First-principles data

Task: estimate the RPBE//rev-vdW-DF2 result for the reaction Rh(MeCp)(chd)(g) + 3/2 O3(g) → Rh(s) + cyclo[C(CH2)CHCHCHCH](g) + C6H6(g) + 3/2 O2(g) + 3/2 H2O(g) (chd: 1,3-cyclohexadiene) (remark: this method missed its lab check, putting depositions too far uphill).
Answer: ΔE_rxn (electronic) -4.92 eV, Gibbs free energy change at 200 °C for gaseous reactants and products each at 1 bar -6.85 eV, Gibbs free energy change at 300 °C for gaseous reactants and products each at 1 bar -7.23 eV and Gibbs free energy change at 400 °C for gaseous reactants and products each at 1 bar -7.61 eV

Task: estimate the rev-vdW-DF2 result for the reaction MoCp2Cl2(g) + 5/3 O2(g) → Mo(s) + 4/3 CpH(g) + 10/3 CO(g) + 2 HCl(g) (remark: this method missed its lab check, putting depositions too far uphill).
Answer: ΔE_rxn (electronic) -1.71 eV, Gibbs free energy change at 200 °C for gaseous reactants and products each at 1 bar -5.22 eV, Gibbs free energy change at 300 °C for gaseous reactants and products each at 1 bar -5.86 eV and Gibbs free energy change at 400 °C for gaseous reactants and products each at 1 bar -6.50 eV

Task: estimate the r2SCAN+rVV10//rev-vdW-DF2 result for the reaction 1/2 [Al(N(CH3)2)3]2(g) + 1/2 [Cu(Me-amd)]2(g) → Cu(s) + Al(N(CH3)2)2(Me-amd)(g) + CH3NCH2(g) + 1/2 H2(g) (Me-amd: N,N'-dimethylacetamidinate) (remark: this method missed its lab check, putting depositions too far uphill).
Answer: ΔE_rxn (electronic) 0.57 eV, Gibbs free energy change at 200 °C for gaseous reactants and products each at 1 bar -0.98 eV, Gibbs free energy change at 300 °C for gaseous reactants and products each at 1 bar -1.26 eV and Gibbs free energy change at 400 °C for gaseous reactants and products each at 1 bar -1.54 eV

Q: What does rev-vdW-DF2 give for the reaction Pt(CH3)2(cod)(g) + CH3CH(CH3)OH(g) → Pt(s) + CH3C(CH3)O(g) + 5 C2H2(g) + 5 H2(g) (cod: 1,5-cyclooctadiene) (remark: this method missed its lab check, putting depositions too far uphill)?
A: The ΔE_rxn (electronic) is 13.34 eV, the Gibbs free energy change at 200 °C for gaseous reactants and products each at 1 bar is 5.38 eV, the Gibbs free energy change at 300 °C for gaseous reactants and products each at 1 bar is 4.03 eV and the Gibbs free energy change at 400 °C for gaseous reactants and products each at 1 bar is 2.66 eV.

Q: What does RPBE//rev-vdW-DF2 give for Ni(PF₃)₄(g) + 2 SiH₃N(CH₃)₂(g) → NiSi₂(s) + 2 HN(CH₃)₂(g) + 4 PF₃(g) + 2 H₂(g) (remark: this method missed its lab check, putting depositions too far uphill)?
A: The ΔE_rxn (electronic) is 0.62 eV, the Gibbs free energy change at 200 °C for gaseous reactants and products each at 1 bar is -2.90 eV, the Gibbs free energy change at 300 °C for gaseous reactants and products each at 1 bar is -3.58 eV and the Gibbs free energy change at 400 °C for gaseous reactants and products each at 1 bar is -4.26 eV.

Task: estimate the optB88-vdW//rev-vdW-DF2 result for the reaction of Ni(CH₂CHCH₂)₂ vapor with 7 equiv of H₂ gas yielding solid nickel and 6 equiv of CH₄ gas (remark: this method missed its lab check, putting depositions too far uphill).
Answer: ΔE_rxn (electronic) -7.27 eV, Gibbs free energy change at 200 °C for gaseous reactants and products each at 1 bar -5.24 eV, Gibbs free energy change at 300 °C for gaseous reactants and products each at 1 bar -5.04 eV and Gibbs free energy change at 400 °C for gaseous reactants and products each at 1 bar -4.81 eV

Task: estimate the optB88-vdW//rev-vdW-DF2 result for the reaction W(CO)6(g) + 9/2 N2H4(g) → W(s) + 6 HCN(g) + 3/2 N2(g) + 6 H2O(g) (remark: this method missed its lab check, putting depositions too far uphill).
Answer: ΔE_rxn (electronic) 1.60 eV, Gibbs free energy change at 200 °C for gaseous reactants and products each at 1 bar -4.85 eV, Gibbs free energy change at 300 °C for gaseous reactants and products each at 1 bar -6.02 eV and Gibbs free energy change at 400 °C for gaseous reactants and products each at 1 bar -7.19 eV

Task: estimate the r2SCAN+rVV10//rev-vdW-DF2 result for the reaction Hf(N(CH3)2)3Cp(g) + SiH3N(CH3)2(g) → HfSi(s) + CH3NCH2(g) + 4 C2H4(g) + 3 HCN(g) + 4 H2(g) (remark: this method missed its lab check, putting depositions too far uphill).
Answer: ΔE_rxn (electronic) 10.54 eV, Gibbs free energy change at 200 °C for gaseous reactants and products each at 1 bar 2.52 eV, Gibbs free energy change at 300 °C for gaseous reactants and products each at 1 bar 1.09 eV and Gibbs free energy change at 400 °C for gaseous reactants and products each at 1 bar -0.34 eV

Task: estimate the RPBE//rev-vdW-DF2 result for the reaction Ru(acac)3(g) + 3 Al(C2H5)3(g) → RuAl(s) + 2 Al(C2H5)2(acac)(g) + 3/4 CHCCCH(g) + 5 C2H4(g) + 2 CO(g) + 21/4 H2(g) (acac: acetylacetonate) (remark: this method missed its lab check, putting depositions too far uphill).
Answer: ΔE_rxn (electronic) 3.65 eV, Gibbs free energy change at 200 °C for gaseous reactants and products each at 1 bar -4.87 eV, Gibbs free energy change at 300 °C for gaseous reactants and products each at 1 bar -6.34 eV and Gibbs free energy change at 400 °C for gaseous reactants and products each at 1 bar -7.81 eV

Q: What does RPBE//rev-vdW-DF2 give for the reaction MoOCl4(g) + 3 SiH3CH3(g) → MoSi2(s) + SiCl4(g) + CO(g) + 6 H2(g) + 2 CH3(g) (remark: this method missed its lab check, putting depositions too far uphill)?
A: The ΔE_rxn (electronic) is 3.03 eV, the Gibbs free energy change at 200 °C for gaseous reactants and products each at 1 bar is -0.93 eV, the Gibbs free energy change at 300 °C for gaseous reactants and products each at 1 bar is -1.62 eV and the Gibbs free energy change at 400 °C for gaseous reactants and products each at 1 bar is -2.31 eV.

Task: estimate the rev-vdW-DF2 result for the reaction Sc(Me-amd)Cp2(g) + 5/2 [AlI3]2(g) + 6 H2(g) → Al3Sc(s) + 2 AlCp(g) + CH3NCCH2(g) + HCN(g) + 15 HI(g) (Me-amd: N,N'-dimethylacetamidinate) (remark: this method missed its lab check, putting depositions too far uphill).
Answer: ΔE_rxn (electronic) 23.50 eV, Gibbs free energy change at 200 °C for gaseous reactants and products each at 1 bar 15.64 eV, Gibbs free energy change at 300 °C for gaseous reactants and products each at 1 bar 14.23 eV and Gibbs free energy change at 400 °C for gaseous reactants and products each at 1 bar 12.83 eV

Q: What does r2SCAN+rVV10//rev-vdW-DF2 give for the reaction Ru(dmbd)(CO)3(g) + 3 CH3OH(g) → Ru(s) + dmbd(g) + 6 HCHO(g) (dmbd: 2,3-dimethylbutadiene) (remark: this method missed its lab check, putting depositions too far uphill)?
A: The ΔE_rxn (electronic) is 5.69 eV, the Gibbs free energy change at 200 °C for gaseous reactants and products each at 1 bar is 3.11 eV, the Gibbs free energy change at 300 °C for gaseous reactants and products each at 1 bar is 2.67 eV and the Gibbs free energy change at 400 °C for gaseous reactants and products each at 1 bar is 2.24 eV.

Q: What does rev-vdW-DF2 give for the reaction Cu(hfac)(cod)(g) + 11/6 [AlH(CH3)2]3(g) → CuAl2(s) + AlH2(hfac)(g) + 5/2 Al(CH3)3(g) + cod(g) + 7/2 CH4(g) (cod: 1,5-cyclooctadiene, hfac: hexafluoroacetylacetonate) (remark: this method missed its lab check, putting depositions too far uphill)?
A: The ΔE_rxn (electronic) is -1.53 eV, the Gibbs free energy change at 200 °C for gaseous reactants and products each at 1 bar is -4.80 eV, the Gibbs free energy change at 300 °C for gaseous reactants and products each at 1 bar is -5.47 eV and the Gibbs free energy change at 400 °C for gaseous reactants and products each at 1 bar is -6.13 eV.

Q: What does r2SCAN+rVV10//rev-vdW-DF2 give for the conversion of 5 gaseous Mo(C₆H₆)₂, 3 gaseous SiHCl₃ and 3 gaseous H₂ into solid Mo₅Si₃, 10 gaseous C₆H₆ and 9 gaseous HCl (remark: this method missed its lab check, putting depositions too far uphill)?
A: The ΔE_rxn (electronic) is -3.50 eV, the Gibbs free energy change at 200 °C for gaseous reactants and products each at 1 bar is -9.32 eV, the Gibbs free energy change at 300 °C for gaseous reactants and products each at 1 bar is -10.53 eV and the Gibbs free energy change at 400 °C for gaseous reactants and products each at 1 bar is -11.72 eV.

Task: estimate the RPBE//rev-vdW-DF2 result for the reaction Ir(C2H4)2(acac)(g) → Ir(s) + 13/4 C2H4(g) + 2 CO(g) + 1/2 CH4(g) (acac: acetylacetonate) (remark: this method missed its lab check, putting depositions too far uphill).
Answer: ΔE_rxn (electronic) 1.65 eV, Gibbs free energy change at 200 °C for gaseous reactants and products each at 1 bar -2.30 eV, Gibbs free energy change at 300 °C for gaseous reactants and products each at 1 bar -3.04 eV and Gibbs free energy change at 400 °C for gaseous reactants and products each at 1 bar -3.77 eV

Task: estimate the optB88-vdW//rev-vdW-DF2 result for the reaction Zr(N(CH3)2)3Cp(g) + 2/3 Si3H8(g) → ZrSi2(s) + 3 CH3NCH2(g) + 5/2 C2H4(g) + 5/3 H2(g) (remark: this method missed its lab check, putting depositions too far uphill).
Answer: ΔE_rxn (electronic) 3.86 eV, Gibbs free energy change at 200 °C for gaseous reactants and products each at 1 bar -0.10 eV, Gibbs free energy change at 300 °C for gaseous reactants and products each at 1 bar -0.87 eV and Gibbs free energy change at 400 °C for gaseous reactants and products each at 1 bar -1.63 eV